crystal, space group, observed, method, density [g/cm³], mean distance to the nearest neighbour [Å], lattice constant a [Å], lattice constant c [Å], mean distance from the Mg site to its 4 nearest neighbours [Å]
MgGeP2, P-4m2, "MgGeP2 (sphalerite, F-43m): density 2.92 g/cm³ (298 K, X-ray)", DFT-r2SCAN, 3.004, 2.396, 3.849, 5.928, 2.500